DFT results

wurtzite AlN (space group P63mc), Ca on Al's site next to Ca on Al's site, charge +1, spin 3/2, about C1 symmetry, nucleus: N with 3 Al at 1.90 to 1.95 Å and 1 Ca at 2.19 Å, 3.46 Å from the atom with the most spin by DFT-HSE06 (remark: the ground state is unsure) → ¹⁴N principal hyperfine coupling constant (smallest in magnitude) -3.68 MHz, intermediate-magnitude principal value of the ¹⁴N hyperfine tensor -3.76 MHz, largest-magnitude principal component of the nitrogen-14 hyperfine interaction 32.0 MHz, core contribution to A_iso(¹⁴N) -11.8 MHz
wurtzite GaN, complex of Li at the Ga position and a missing N atom, charge 0, spin 1/2, about Cs symmetry, nucleus: N with 4 Ga at 1.91 to 1.98 Å, 1.91 Å from the atom with the most spin, mean of 2 alike by DFT-HSE06 (remark: this charge is never the stable one) → ¹⁴N principal hyperfine coupling constant (smallest in magnitude) 5.38 MHz, intermediate-magnitude principal value of the ¹⁴N hyperfine tensor 5.39 MHz, largest-magnitude principal component of the nitrogen-14 hyperfine interaction 11.5 MHz, core contribution to A_iso(¹⁴N) -1.88 MHz